Task: estimate the rev-vdW-DF2 result for the band of the torsion of CH3 bonded to N (mixed with the rock of CH3 bonded to N; the higher in wavenumber of 2 such; 2 modes per cell) at the reacting site after the step N-H* + HfCp(NMe2)3 → N-Hf(C5H5)(NMe2)2* + HNMe2 on β-Si3N4(0001) with 6.0 NH2 and 6.0 NH per nm² (1.5 nm² cell) (remark: not checked against measurements; the product may have lower forms; less sure, as it couples to atoms that were held).
Answer: infrared band strength per cell for out-of-plane polarisation 8.8 km/mol

Task: estimate the DFT (r2SCAN) result for Pt2Si [I4/mmm].
Answer: Bader charge of Pt (on the site beside 4 Si and 6 Pt) -0.80 e and Bader charge of Si (on the site beside 8 Pt) 1.60 e

Q: What does hybrid DFT (HSE06) give for an As-on-Ga antisite (As_Ga) in zinc-blende GaAs [F-43m] (charge +1, spin 1/2, about Td symmetry, nucleus: Ga with 4 As at 2.45 to 2.46 Å, 6.13 Å from the atom with the most spin, mean of 12 alike)?
A: The Voronoi atomic spin population ρ is 0.004 electrons, the s contribution to the site's PAW-sphere spin magnetisation is 0.002 electrons and the p-projected spin magnetization within the atom's PAW sphere is 0.003 electrons.

Task: estimate the r²SCAN on r²SCAN+rVV10 geometries result for the reaction Si-O + H2 → Si-H + H-O of one molecule with one Si-O bond in amorphous SiOCN with 11% H (modelled as Si40O40N18C10H14) (at one 1.68 Å bond picked for a low transition state, with the attacked Si bonded to 2 O, 1 N and 1 C, and the leaving O to 2 Si at an angle of 153° to the bond) (remark: barely checked against measurements; the glass is a bond-switching model; probably about 0.2 eV too low, to judge by coupled cluster on molecules).
Answer: E_TS (vs. free gas + empty glass) 1.80 eV and activation energy relative to the molecule's lowest-energy state next to the bond 1.83 eV

Task: estimate the B2GP-PLYP-D3(BJ)//ωB97X-D3(BJ) result for the appearance of H⁺ from gaseous BH2(NH2) under electron impact (co-products: BH(NH2) + 2 e⁻) (remark: not checked against measurements).
Answer: E_th (thermochemical, 0 K) 18.02 eV

Task: estimate the DFT (r2SCAN) result for V solute atom at an Ru lattice site, coherent TB on (10-12), in Ru [P63/mmc] (remark: not checked against measurements).
Answer: E_seg at the tighter in-plane site of the fault, negative for binding -0.407 eV

Q: What does DFT-PBEsol give for Ni substituting for Al at the Σ3 (111)[1-10] symmetric tilt grain boundary in RuAl with the CsCl structure (one solute atom per 0.62 nm²) (remark: not checked against measurements)?
A: The E_seg,min (from a substitutional site in bulk RuAl, negative if bound) is -0.34 eV.

Q: What does RPBE-D3//r²SCAN+rVV10 give for AlMeCl2 adsorbed on fluorinated monoclinic HfO2(-111), with 18.3 F per nm² (coverage 0.76 per nm², intact) (remark: not checked against measurements; counts from the monomer, though the vapour can be largely dimers; the surface is metastable, as it has a lower form; a bond of the surface opens)?
A: The adsorption energy, defined as E(adsorbate/surface) − E(surface) − E(free adsorbate) is -1.23 eV.

Task: estimate the HSE06 on r²SCAN geometries result for an In atom (neighbours O at 2.06, 2.10, 2.11 and 2.12 Å; H at 2.41 Å; nearest metal In at 3.48 Å; 2.41 Å from the defect) at an O vacancy holding two H (charge +1; as two H on metals; the missing O was bonded to 3 In; nearest metals In at 2.1 Å, In at 2.1 Å, In at 2.2 Å, Zn at 3.3 Å and Zn at 3.4 Å) in amorphous InZnO_x (In/Zn = 5/1) (remark: a learned potential made the glass; the structure isn't a minimum in HSE06; this method's Ga and In couplings were 30 to 70% too small in two measured radicals; the isotropic part lacks core polarization; this form is never the stable one in HSE06).
Answer: isotropic hyperfine parameter a for In-115 -138 MHz, ¹¹⁵In hyperfine interaction along the principal axis of weakest coupling -130 MHz, middle eigenvalue of the In-115 hyperfine matrix (ordered by magnitude) -141 MHz and ¹¹⁵In hyperfine coupling tensor principal component (largest in magnitude) -143 MHz

Q: What does r²SCAN+rVV10 give for single Rh atom on freestanding InSe monolayer with one Se vacancy in the top Se layer (remark: not checked against measurements; a trap on the path costs more to leave; from below, a trap on the path costs more to leave)?
A: The ΔE‡ for downward passage through the sheet, relative to the landing site on the upper face is 1.29 eV and the out-of-plane diffusion barrier across the sheet from the bottom side, from the landing site is 0.02 eV.

Task: estimate the transition-state theory on r²SCAN+rVV10 result for (1,3-cyclohexadiene)(p-cymene)ruthenium adsorbed on a full inhibitor layer of bis(dimethylamino)dimethylsilane (bound by SiMe2(NMe2)2 + H* → SiC4H12N* + C2H7N; 2.1 per nm²) on amorphous SiO2 with 4.1 OH per nm² (1.45 nm² cell) (remark: not checked against measurements; one patch of a glass that a learned potential made; the slab has a lower form; with estimated vibrations).
Answer: Arrhenius activation energy for molecular desorption (250 °C) 0.72 eV, log10 of the desorption prefactor of the molecularly adsorbed species in s⁻¹ at 250 °C 18.9, 150 °C rate constant for desorption as the intact molecule, as log10(k/s⁻¹) 10.4, 250 °C rate constant for desorption as the intact molecule, as log10(k/s⁻¹) 12.0 and 350 °C rate constant for desorption as the intact molecule, as log10(k/s⁻¹) 13.1

Task: estimate the HSE06-D3(BJ)//r²SCAN+rVV10 result for the reaction Cl* + H* → HCl(g) (recombinative desorption) at the two atoms of one dimer (Si-Cl and C-H) on H/Si(001)-(2×1), H-covered everywhere but the reaction site (2.36 nm² cell) (remark: r2SCAN+rVV10 missed its lab check on barriers; a lower path may exist).
Answer: barrier height 2.98 eV, reverse activation energy from the adsorbed products 0.14 eV and overall barrier height, largest energy difference between any state and a later, higher one, counting desorption 3.29 eV